Computed values

Formula & Space group & Functional & Volume [Å^3/atom] \\
\hline
monoclinic Hf2Au2AgNaO6 & C2/m & r²SCAN & 14.6 \\